Simulation summary

| Crystal | Symmetry | Theory | Remark | Result |
|---|---|---|---|---|
| RhTa | P4/mmm, #123 | MACE-MPA-0 (machine-learned potential) | - | VRH shear modulus G 71.32 GPa; Young's modulus E in the Hill approximation 194.0 GPa; elastic constant C11 370.8 GPa; elastic constant C12 151.1 GPa; elastic constant C13 163.4 GPa; elastic constant C33 384.2 GPa |
| AlMo₄ | I4/m, #87 | PET-MAD-S 1.6 (machine-learned potential) | - | VRH shear modulus G 101.1 GPa; Young's modulus E in the Hill approximation 257.8 GPa; elastic constant C11 330.2 GPa; elastic constant C12 113.3 GPa; elastic constant C13 122.3 GPa; elastic constant C33 340.9 GPa |
| MoNi₃ | Pm-3n, #223 | r2SCAN meta-GGA | - | VRH shear modulus G 45.36 GPa; Young's modulus E in the Hill approximation 128.3 GPa; elastic constant C11 458.7 GPa; elastic constant C12 143.0 GPa; elastic constant C44 12.63 GPa; Poisson's ratio (Voigt–Reuss–Hill average) 0.414 |
| GeNbRh | F-43m, #216 | PET-OMAD-S (machine-learned potential) | - | VRH shear modulus G 77.58 GPa; Young's modulus E in the Hill approximation 204.7 GPa; elastic constant C11 270.6 GPa; elastic constant C12 147.9 GPa; elastic constant C44 90.77 GPa; Poisson's ratio (Voigt–Reuss–Hill average) 0.319 |
| Al₃FeTaZr | R3m, #160 | PET-OMat-S (machine-learned potential) | - | VRH shear modulus G 77.71 GPa; Young's modulus E in the Hill approximation 195.4 GPa; elastic constant C11 230.3 GPa; elastic constant C12 86.12 GPa; elastic constant C13 86.47 GPa; elastic constant C33 228.1 GPa |
| Ti3Rh2Pt | P4/mmm | PET-MAD-S 1.6 (machine-learned potential) | - | VRH shear modulus G 40.61 GPa; Young's modulus E in the Hill approximation 112.6 GPa; elastic constant C11 195.0 GPa; elastic constant C12 146.6 GPa; elastic constant C13 139.8 GPa; elastic constant C33 255.7 GPa |
| O₂RbSb | C2/c, #15 | PET-OMAD-S (machine-learned potential) | - | VRH shear modulus G 11.52 GPa; Young's modulus E in the Hill approximation 29.66 GPa; Poisson's ratio (Voigt–Reuss–Hill average) 0.287; aggregate compressional wave velocity V_P 2.845 km s⁻¹; speed of sound (shear waves, polycrystal) 1.554 km s⁻¹; Debye temperature derived from elastic moduli 187.6 K |
| Br₂Cl₂I₄K₃Rb | P1, #1 | r2SCAN meta-GGA | - | VRH shear modulus G 3.81 GPa; Young's modulus E in the Hill approximation 10.30 GPa; highest Gamma-point phonon wavenumber of the calculated cell 186.0 cm^-1; mixing enthalpy with respect to Cm Rb₂I₂BrCl and Cm K₂I₂BrCl -0.537 meV per atom; Poisson's ratio (Voigt–Reuss–Hill average) 0.350; aggregate compressional wave velocity V_P 2.275 km s⁻¹ |
| Li₃NaO₂ | Pn-3m, #224 | PBEsol+D3(BJ) | - | VRH shear modulus G 26.85 GPa; Young's modulus E in the Hill approximation 72.20 GPa; highest Gamma-point phonon wavenumber of the calculated cell 619.7 cm^-1; Poisson's ratio (Voigt–Reuss–Hill average) 0.344 |
| Ag₄AuCu | C2/m, #12 | PET-MAD-S 1.6 (machine-learned potential) | - | VRH shear modulus G 31.22 GPa; Young's modulus E in the Hill approximation 85.06 GPa; Poisson's ratio (Voigt–Reuss–Hill average) 0.362; aggregate compressional wave velocity V_P 3.534 km s⁻¹; speed of sound (shear waves, polycrystal) 1.641 km s⁻¹; Debye temperature derived from elastic moduli 216.1 K |
| Cu₃V | Pm-3m, #221 | MACE-MPA-0 (machine-learned potential) | - | VRH shear modulus G 43.01 GPa; Young's modulus E in the Hill approximation 115.6 GPa; elastic constant C11 142.8 GPa; elastic constant C12 113.9 GPa; elastic constant C44 85.76 GPa; Poisson's ratio (Voigt–Reuss–Hill average) 0.344 |
| BaIrGeO6 | P312 | HSE06 hybrid DFT | not the ground state | VRH shear modulus G 44.37 GPa; Young's modulus E in the Hill approximation 116.9 GPa; elastic constant C11 218.6 GPa; elastic constant C12 109.0 GPa; elastic constant C13 57.03 GPa; elastic constant C33 130.6 GPa |